Calculated properties

Sn4Cd5PbSe2Te8 (Amm2); GGA-PBEsol (remark: doubtful: the cell and its end members may not have kept one structure); alloy formation enthalpy from the I4/mmm parent compounds Sn<sub>2</sub>Pb<sub>3</sub>SeTe<sub>4</sub> and Sn<sub>2</sub>Cd<sub>3</sub>SeTe<sub>4</sub> 8.369 meV atom⁻¹